{"compound": "Pt2Sn3", "space_group": "R-3c, rhombohedral", "system": "(11-20) slab, 10.2 Å thick film", "method": "PBEsol", "work function [eV]": 4.21}
{"compound": "BaAu4As2", "system": "(100) film, about 12 Å thick (on the ordered crystal's own axes), with Ag for the outermost Au", "method": "PBEsol", "work function [eV]": 3.37}
{"compound": "Ge3Te4", "space_group": "C2/m, monoclinic", "system": "(110) slab, 11.4 Å thick film", "method": "PBEsol", "work function [eV]": 4.72}
{"compound": "Ta2W4Mo", "space_group": "Cm", "system": "(010) surface, 6.7 Å film", "method": "r²SCAN+SOC", "work function [eV]": 4.81}
{"compound": "SrMgAu2Ga2", "space_group": "P-3m1", "system": "(10-10) surface, 3.9 Å film", "method": "r²SCAN+SOC", "work function [eV]": 3.88}
{"compound": "TaMo7", "space_group": "R-3m, rhombohedral", "system": "(10-10) slab, 6.4 Å thick film", "method": "HSE12s", "work function [eV]": 4.02}
{"compound": "YAu4Sn", "space_group": "P4/mmm, tetragonal", "system": "(101) slab, 13.5 Å thick film", "method": "r2SCAN", "work function [eV]": 4.54}
{"compound": "Co3AgCu2", "space_group": "P3m1, trigonal", "system": "(11-20) slab, 7.7 Å thick film", "method": "HSE06", "remark": "doubtful: the run may have ended in a false, metastable or unconverged electronic or spin state", "work function [eV]": 4.19}
{"compound": "Nb7Fe6", "space_group": "R-3m, rhombohedral", "system": "(10-11) slab, 4.2 Å thick film", "method": "PBEsol", "work function [eV]": 4.06}
{"compound": "Rh", "space_group": "R-3m, rhombohedral", "system": "(0001) slab, 13.1 Å thick film", "method": "rMS-RPBEl", "work function [eV]": 4.92, "experiment": "Rh (phase not stated): work function = 4.8 eV (value at 0 K, vacuum thermionic emission)"}
{"compound": "Ru4RhAl5", "system": "(110) film, ~9 Å thick ({310} of the parent cubic lattice), outermost Al replaced by In", "method": "PBEsol", "work function [eV]": 4.15}
{"compound": "Fe5WSi4", "system": "(110) film, about 8 Å thick (on the ordered crystal's own axes), with Os for the outermost Fe", "method": "BEEF-vdW", "work function [eV]": 5.08}
{"compound": "GaAl5", "space_group": "P-3m1, trigonal", "system": "(10-10) slab, 7.4 Å thick film", "method": "HLE17", "work function [eV]": 4.91}
{"compound": "Nb3W2Mo2", "space_group": "R-3m", "system": "(10-11) surface, 7.7 Å film", "method": "r²SCAN+SOC", "work function [eV]": 4.15}
{"compound": "Sc2AsTe", "space_group": "R-3m, rhombohedral", "system": "(11-20) slab, 13.8 Å thick film", "method": "HSE06", "work function [eV]": 3.40}
{"compound": "FeCoNi", "space_group": "Pnma, orthorhombic", "system": "(001) slab, 11.2 Å thick film", "method": "r2SCAN", "remark": "doubtful: the cells may differ in a second way, such as a distortion that only some of them made, so their differences needn't come from the stated change", "work function [eV]": 4.03}